First-principles data

K2MgSiTe4 in I-4 was studied in WC, where its CBM effective mass equals 0.76 m0.

Within DFT (r2SCAN), SrMg2As2 in I4/mmm is found to have a CBM effective mass of 0.27 m0.

MgHgGe2As3P in P1 was studied in hybrid DFT (HSE06), where its CBM effective mass equals 0.07 m0.

Within PBEsol+U, AuBi3O6 in P2/m is found to have a CBM effective mass of 0.99 m0.

Within r²SCAN+rVV10, Rb3Cu2I5 in Immm is found to have a CBM effective mass of 0.39 m0.

Within r²SCAN+D3(BJ), Te3SeO8 in Ama2 (remark: doubtful) is found to have a CBM effective mass of 1.26 m0.

Within DFT (PBEsol), Ca2Ga4SO7 in R3m is found to have a CBM effective mass of 0.28 m0.

Cd4BeSeTe4 in I-4m2 was studied in DFT (PBEsol), where its CBM effective mass equals 0.09 m0.

Within DFT (r2SCAN), Pb4SnSSe4 in R3m (remark: doubtful) is found to have a CBM effective mass of 0.14 m0.

Within DFT (r2SCAN), KLi2PS4 in I-42m is found to have a CBM effective mass of 0.61 m0.

Within OFR2, La5YO9 in P31m is found to have a CBM effective mass of 1.22 m0.

Mg3ZnO4 in R-3m was studied in DFT (r2SCAN), where its CBM effective mass equals 0.37 m0.

Mg4MoTeO10 in Amm2 was studied in DFT (r2SCAN), where its CBM effective mass equals 3.15 m0.

Within LAK, KNaMg2Bi2 in P4mm (remark: doubtful: the gap is so narrow that the bands may be inverted) is found to have a CBM effective mass of 0.04 m0.

K2Pd3Se4 in Fmmm was studied in HISS, where its CBM effective mass equals 0.55 m0.

RbFeO6Cl in P312 was studied in DFT (PBEsol) (remark: doubtful: the gap is so narrow that the bands may be inverted), where its CBM effective mass equals 3.66 m0.

Rb2HgGeSe4 in I-4 was studied in r²SCAN+D3(BJ), where its CBM effective mass equals 0.33 m0.

KIn3Br4 in Cmmm was studied in rev-vdW-DF2 (remark: doubtful), where its CBM effective mass equals 0.32 m0.

Within hybrid DFT (HSE06), SrCO3 in R3m is found to have a CBM effective mass of 0.76 m0.

Cs4AuI2Cl in P2/m was studied in MGGAC (remark: doubtful), where its CBM effective mass equals 0.90 m0.

BeZn3S4 in P-43m was studied in PBEsol+D3(BJ), where its CBM effective mass equals 0.26 m0.

Within DFT (PBEsol), Ba2HfOS3 in Immm is found to have a CBM effective mass of 0.56 m0.

Sc5AgS8 in F-43m was studied in DFT (PBEsol), where its CBM effective mass equals 0.60 m0.

MgHgSi2As3P in P1 was studied in DFT (r2SCAN), where its CBM effective mass equals 0.14 m0.